{"compound": "water molecule taken up intact or as two OH groups by an amorphous oxide of indium, gallium and zinc in the atomic ratio 2:3:1", "system": "at a site beside a void where it rests at charge 0 as two hydroxyls, with O bonded to Ga at 2.03 Å, In at 2.29 Å, In at 2.57 Å, and O bonded to Zn at 2.08 Å, In at 2.16 Å, Ga at 2.28 Å", "method": "DD-PBE0", "remark": "a learned potential made the glass; not checked against measurements, and a related check on crystals missed; one site in one model", "energy difference ΔE (two hydroxyls minus intact molecule) [eV]": -0.48}
{"compound": "oxygen vacancy in amorphous indium–gallium–zinc oxide (In:Ga:Zn atomic ratio 1:4:1)", "system": "174-atom sample no. 7", "method": "HSE06 + transition-state theory with r²SCAN prefactors", "remark": "a learned potential made the glass; not checked against measurements", "log₁₀(D / cm² s⁻¹) at 100 °C for E_F = E_CBM, including trapping at q = 0": -25.4, "log₁₀(D / cm² s⁻¹) at 200 °C for E_F = E_CBM, including trapping at q = 0": -20.3, "log₁₀(D / cm² s⁻¹) at 300 °C for E_F = E_CBM, including trapping at q = 0": -17.1, "log₁₀(D / cm² s⁻¹) at 400 °C for E_F = E_CBM, including trapping at q = 0": -14.8}
{"compound": "gas-phase DEA reaction HfCl2(OH)2 + e⁻ → HfCl(OH)2⁻ + Cl", "method": "r²SCAN-D4//ωB97X-D3(BJ)", "remark": "not checked against measurements", "thermodynamic energy threshold E_thr at 0 K [eV]": 4.69}
{"compound": "non-crystalline InGaZnO4", "system": "O atom (bonded to 3 In and 1 Zn; 2.46 Å from the defect) at an O vacancy holding one H (charge -1; as H on metal; the missing O was bonded to 2 In and 1 Zn; nearest metals In at 2.0 Å, In at 2.1 Å, Zn at 2.4 Å, Ga at 2.8 Å and Ga at 2.9 Å)", "method": "LAK on r²SCAN geometries", "remark": "such values missed their lab check; a learned potential made the glass; metals trap two of the electrons, and in HSE06 such forms are almost never as stable as charge +1", "C_Q(¹⁷O) [MHz]": -2.55}